Simulation summary

HSE06 predicts that BaZnSn2Se6 (P1) has a computed electronic band gap of 2.12 eV.

r2SCAN gives Hf2Ti3Ni9In5 (C2) a total magnetic moment per atom of 0.00 μB/atom.

HSE06 predicts that AgAuF4 (P4/mbm) has a computed direct band gap of 2.76 eV.

r2SCAN gives rhombohedral Cs<sub>2</sub>HgZnF<sub>6</sub> (R-3m) a total magnetic moment per atom of 0.00 μB/atom.